Computed values

| Compound | Symmetry | Method | Result |
|---|---|---|---|
| orthorhombic SrPoS<sub>3</sub> | Pna2<sub>1</sub>, no. 33 | r2SCAN+rVV10 | electrons per atom (filled shells, Po 6p) 2.9; electrons per atom (filled shells, S 3p) 4.9; band centre from the valence band top (filled shells, S 3p) -2.02 eV |
| orthorhombic Ac<sub>2</sub>NCl<sub>3</sub> | Ibam, no. 72 | r2SCAN+rVV10 | electrons per atom (filled shells, Ac 6d) 1.4; band centre from the valence band top (filled shells, Ac 6d) -2.27 eV; electrons per atom (filled shells, Ac 5f) 0.4; band centre from the valence band top (filled shells, Ac 5f) -1.94 eV; electrons per atom (filled shells, N 2p) 3.8; band centre from the valence band top (filled shells, N 2p) -0.40 eV |
| tetragonal Ir<sub>4</sub>ScCa<sub>2</sub>Ge<sub>3</sub> | P-4m2, no. 115 | r²SCAN | electrons per atom (filled shells, Ge 4p) 3.0; band centre from the Fermi level (filled shells, Ge 4p) -4.00 eV |
| hexagonal Hf<sub>6</sub>BSb<sub>2</sub> | P-62m, no. 189 | r²SCAN | electrons per atom (filled shells, Hf 5d) 3.1; band centre from the Fermi level (filled shells, Hf 5d) -2.22 eV; electrons per atom (filled shells, B 2p) 2.6; band centre from the Fermi level (filled shells, B 2p) -2.90 eV; electrons per atom (filled shells, Sb 5s) 1.4; band centre from the Fermi level (filled shells, Sb 5s) -10.86 eV |
| monoclinic Ga<sub>9</sub>Pd<sub>3</sub>Yb<sub>2</sub> | C2/c, no. 15 | r²SCAN | electrons per atom (filled shells, Ga 4s) 1.0; band centre from the Fermi level (filled shells, Ga 4s) -6.69 eV; electrons per atom (filled shells, Ga 4p) 2.0; band centre from the Fermi level (filled shells, Ga 4p) -3.86 eV |
| orthorhombic AlFe<sub>2</sub>Y<sub>6</sub> | Immm, no. 71 | r²SCAN | electrons per atom (filled shells, Y 4d) 2.1; band centre from the Fermi level (filled shells, Y 4d) -1.32 eV; electrons per atom (filled shells, Fe 3d) 6.8; band centre from the Fermi level (filled shells, Fe 3d) -2.18 eV; electrons per atom (filled shells, Al 3p) 2.6; band centre from the Fermi level (filled shells, Al 3p) -1.53 eV |
| GdRhTe | F-43m | r²SCAN | electrons per atom (filled shells, Gd 5d) 2.2; band centre from the valence band top (filled shells, Gd 5d) -2.81 eV; electrons per atom (filled shells, Gd 4f) 7.1; band centre from the valence band top (filled shells, Gd 4f) -5.18 eV; electrons per atom (filled shells, Rh 4d) 8.5; band centre from the valence band top (filled shells, Rh 4d) -2.27 eV |
| tetragonal AlNbMn<sub>2</sub> | P4/mmm, no. 123 | r²SCAN | electrons per atom (filled shells, Mn 3d) 5.7; band centre from the Fermi level (filled shells, Mn 3d) -2.53 eV; electrons per atom (filled shells, Nb 4d) 4.4; band centre from the Fermi level (filled shells, Nb 4d) -2.49 eV; electrons per atom (filled shells, Al 3p) 2.6; band centre from the Fermi level (filled shells, Al 3p) -3.13 eV |
| BCl3 | P63/m | r2SCAN+rVV10 | electrons per atom (filled shells, B 2p) 2.1; electrons per atom (filled shells, Cl 3p) 5.2; band centre from the valence band top (filled shells, Cl 3p) -1.88 eV |
| triclinic C<sub>26</sub>H<sub>24</sub>CoN<sub>10</sub>O<sub>4</sub>S<sub>4</sub> | P-1, no. 2 | r2SCAN+rVV10 | electrons per atom (filled shells, N 2p) 3.3; band centre from the valence band top (filled shells, N 2p) -4.84 eV; electrons per atom (filled shells, H 1s) 0.5; band centre from the valence band top (filled shells, H 1s) -7.24 eV; electrons per atom (filled shells, S 3p) 4.0; band centre from the valence band top (filled shells, S 3p) -3.87 eV |
| Ag2Al2Te3S | C2 | r2SCAN+rVV10 | electrons per atom (filled shells, Ag 4d) 9.9; band centre from the valence band top (filled shells, Ag 4d) -3.51 eV; electrons per atom (filled shells, Al 3p) 1.8; electrons per atom (filled shells, Te 5s) 1.7; band centre from the valence band top (filled shells, Te 5s) -11.16 eV; electrons per atom (filled shells, Te 5p) 4.6 |
| tetragonal PtRh<sub>3</sub>Ba<sub>2</sub>Sb<sub>4</sub> | P-4m2, no. 115 | r²SCAN | electrons per atom (filled shells, Sb 5s) 1.6; band centre from the Fermi level (filled shells, Sb 5s) -9.83 eV; electrons per atom (filled shells, Sb 5p) 3.6; band centre from the Fermi level (filled shells, Sb 5p) -3.45 eV |
| AgScP2O7 | P21/c | r²SCAN | electrons per atom (filled shells, O 2p) 5.0; band centre from the valence band top (filled shells, O 2p) -3.47 eV |
| monoclinic C<sub>5</sub>H<sub>3</sub>Br<sub>2</sub>Cl<sub>2</sub>HgN | P2<sub>1</sub>/c, no. 14 | r2SCAN+rVV10 | electrons per atom (filled shells, H 1s) 0.7; band centre from the valence band top (filled shells, H 1s) -6.00 eV; electrons per atom (filled shells, Br 4p) 5.5; band centre from the valence band top (filled shells, Br 4p) -1.26 eV; electrons per atom (filled shells, Cl 3p) 5.0; band centre from the valence band top (filled shells, Cl 3p) -2.98 eV |
| Rb4K3AgF8 | R-3m | r²SCAN | electrons per atom (filled shells, Rb 4p) 6.0; band centre from the valence band top (filled shells, Rb 4p) -8.97 eV; electrons per atom (filled shells, K 3p) 6.0; band centre from the valence band top (filled shells, K 3p) -11.28 eV; electrons per atom (filled shells, Ag 4d) 10; band centre from the valence band top (filled shells, Ag 4d) -0.74 eV |
| orthorhombic ScAgGeS<sub>3</sub> | Cmcm, no. 63 | r²SCAN | electrons per atom (filled shells, Ag 4d) 9.7; band centre from the valence band top (filled shells, Ag 4d) -3.88 eV; electrons per atom (filled shells, Sc 3d) 1.6; electrons per atom (filled shells, Ge 4s) 1.8; band centre from the valence band top (filled shells, Ge 4s) -7.05 eV; electrons per atom (filled shells, Ge 4p) 2.0 |
| VBr4F6 | P21/c | r2SCAN+rVV10 | electrons per atom (filled shells, V 3d) 2.6; band centre from the valence band top (filled shells, V 3d) -5.55 eV; electrons per atom (filled shells, Br 4p) 4.6; band centre from the valence band top (filled shells, Br 4p) -2.47 eV; electrons per atom (filled shells, F 2p) 5.5; band centre from the valence band top (filled shells, F 2p) -3.86 eV |
| Tl2GeTe3O12 | R-3m | r²SCAN | electrons per atom (filled shells, Ge 4p) 1.0; band centre from the valence band top (filled shells, Ge 4p) -5.05 eV; electrons per atom (filled shells, Te 5s) 0.7; band centre from the valence band top (filled shells, Te 5s) -10.05 eV; electrons per atom (filled shells, Te 5p) 1.3; band centre from the valence band top (filled shells, Te 5p) -5.91 eV |
| orthorhombic C<sub>12</sub>H<sub>12</sub>DyNaO<sub>12</sub> | C222<sub>1</sub>, no. 20 | r2SCAN+rVV10 | electrons per atom (filled shells, Dy 5d) 1.2; band centre from the valence band top (filled shells, Dy 5d) -4.18 eV; electrons per atom (filled shells, H 1s) 0.5; band centre from the valence band top (filled shells, H 1s) -5.90 eV; electrons per atom (filled shells, C 2p) 2.4; band centre from the valence band top (filled shells, C 2p) -4.96 eV |
| monoclinic BiSrO<sub>2</sub>F | P2<sub>1</sub>/m, no. 11 | r²SCAN | electrons per atom (filled shells, F 2p) 5.8; band centre from the valence band top (filled shells, F 2p) -3.12 eV |
| triclinic C<sub>30</sub>H<sub>20</sub>Cd<sub>3</sub>N<sub>14</sub>S<sub>12</sub> | P-1, no. 2 | r2SCAN+rVV10 | electrons per atom (filled shells, H 1s) 0.6; band centre from the valence band top (filled shells, H 1s) -6.86 eV; electrons per atom (filled shells, S 3p) 4.3; band centre from the valence band top (filled shells, S 3p) -2.47 eV |
| triclinic C<sub>10</sub>H<sub>10</sub>N<sub>4</sub>OS | P-1, no. 2 | r2SCAN+rVV10 | electrons per atom (filled shells, N 2p) 3.1; band centre from the valence band top (filled shells, N 2p) -5.68 eV; electrons per atom (filled shells, S 3p) 4.4; band centre from the valence band top (filled shells, S 3p) -1.80 eV |
| tetragonal Sn<sub>3</sub>Pd<sub>4</sub>LaBa<sub>2</sub> | P-4m2, no. 115 | r²SCAN | electrons per atom (filled shells, Ba 5p) 5.9; band centre from the Fermi level (filled shells, Ba 5p) -13.75 eV; electrons per atom (filled shells, La 5d) 2.3; band centre from the Fermi level (filled shells, La 5d) -2.43 eV; electrons per atom (filled shells, La 4f) 0.2; band centre from the Fermi level (filled shells, La 4f) -2.19 eV |
| triclinic Fe<sub>2</sub>MgYO<sub>6</sub> | P1, no. 1 | r2SCAN+U | electrons per atom (filled shells, Y 4d) 1.2; band centre from the valence band top (filled shells, Y 4d) -3.41 eV; electrons per atom (filled shells, Fe 3d) 5.7; band centre from the valence band top (filled shells, Fe 3d) -5.77 eV; electrons per atom (filled shells, O 2p) 5.1; band centre from the valence band top (filled shells, O 2p) -2.82 eV |
| Mn2Pd3Pt3 | Pmmm | r²SCAN | electrons per atom (filled shells, Mn 3d) 5.4; band centre from the Fermi level (filled shells, Mn 3d) -2.99 eV; electrons per atom (filled shells, Pd 4d) 9.3; band centre from the Fermi level (filled shells, Pd 4d) -2.99 eV; electrons per atom (filled shells, Pt 5d) 9.1; band centre from the Fermi level (filled shells, Pt 5d) -3.17 eV |
| C16H13Cl2P | P-1 | r2SCAN+rVV10 | electrons per atom (filled shells, C 2p) 3.1; electrons per atom (filled shells, H 1s) 0.7; band centre from the valence band top (filled shells, H 1s) -5.47 eV; electrons per atom (filled shells, P 3p) 2.6; electrons per atom (filled shells, Cl 3p) 5.3; band centre from the valence band top (filled shells, Cl 3p) -3.61 eV |
| InSn3Te4 | P4/mmm | r2SCAN+rVV10 | electrons per atom (filled shells, Te 5s) 1.8; band centre from the Fermi level (filled shells, Te 5s) -11.55 eV; electrons per atom (filled shells, Te 5p) 4.3; band centre from the Fermi level (filled shells, Te 5p) -3.08 eV |
| tetragonal CuNiFe<sub>2</sub>N | P4/mmm, no. 123 | r²SCAN | electrons per atom (filled shells, N 2p) 4.4; band centre from the Fermi level (filled shells, N 2p) -6.85 eV |
| tetragonal PdSrGeN | P4/nmm, no. 129 | r²SCAN | electrons per atom (filled shells, Pd 4d) 9.3; band centre from the Fermi level (filled shells, Pd 4d) -3.71 eV; electrons per atom (filled shells, Ge 4s) 1.4; band centre from the Fermi level (filled shells, Ge 4s) -8.99 eV; electrons per atom (filled shells, Ge 4p) 2.4; band centre from the Fermi level (filled shells, Ge 4p) -3.88 eV |
| tetragonal Sn<sub>3</sub>ZnPd<sub>4</sub>La<sub>2</sub> | P-4m2, no. 115 | r²SCAN | electrons per atom (filled shells, Zn 3d) 10; band centre from the Fermi level (filled shells, Zn 3d) -7.33 eV; electrons per atom (filled shells, Sn 5s) 1.4; band centre from the Fermi level (filled shells, Sn 5s) -7.73 eV; electrons per atom (filled shells, Sn 5p) 2.9; band centre from the Fermi level (filled shells, Sn 5p) -2.70 eV |
| orthorhombic Pt<sub>6</sub>PdRh<sub>5</sub> | Immm, no. 71 | r²SCAN | electrons per atom (filled shells, Rh 4d) 8.2; band centre from the Fermi level (filled shells, Rh 4d) -2.76 eV; electrons per atom (filled shells, Pd 4d) 9.2; band centre from the Fermi level (filled shells, Pd 4d) -3.02 eV; electrons per atom (filled shells, Pt 5d) 8.9; band centre from the Fermi level (filled shells, Pt 5d) -3.67 eV |
| CrNi12In3 | P4/mmm | r²SCAN | electrons per atom (filled shells, Cr 3d) 5.1; band centre from the Fermi level (filled shells, Cr 3d) -2.52 eV; electrons per atom (filled shells, Ni 3d) 8.9; band centre from the Fermi level (filled shells, Ni 3d) -1.84 eV; electrons per atom (filled shells, In 5s) 1.3; band centre from the Fermi level (filled shells, In 5s) -6.73 eV |